First-principles data

1. amorphous InGaZnO4 generated with a cooling rate of 270 K/ps, O atom (bonded to 1 Ga and 2 Zn; 3.12 Å from the defect) at interstitial H (charge -1; as H on metal; nearest metals Ga at 1.8 Å, Zn at 1.8 Å, Zn at 2.0 Å, Ga at 2.7 Å and In at 3.5 Å): HSE06 on r2SCAN geometries (remark: such values missed their lab check; a learned potential made the glass; usually not the lowest form at this charge) NQCC C_Q for ¹⁷O 5.58 MHz
2. Heusler Ni2ScAl: RPBE a 6.116 Å; vs experiment: a = 5.99 Å (MnCu2Al type)
3. the gas-phase dissociative ionization e⁻ + Ge(SiCl3)Cl3 → Ge(SiCl3)Cl2⁺ + Cl + 2 e⁻: PBE0-D3(BJ)//ωB97X-D3(BJ) (remark: not checked against measurements) thermodynamic threshold energy at 0 K 11.54 eV
4. W (110), bare, 1-hexene adsorbed, surface cell area 1.13 nm²: transition-state theory on optB88-vdW//r2SCAN+rVV10 (remark: not checked against measurements) Arrhenius desorption activation energy of the intact molecule at 250 °C 2.02 eV, base-10 logarithm of the rate constant for desorption of the intact molecule in s⁻¹ at 150 °C -4.8, base-10 logarithm of the rate constant for desorption of the intact molecule in s⁻¹ at 250 °C -0.2, base-10 logarithm of the rate constant for desorption of the intact molecule in s⁻¹ at 350 °C 2.9, base-10 logarithm of the rate constant for desorption of the intact molecule in s⁻¹ at 450 °C 5.1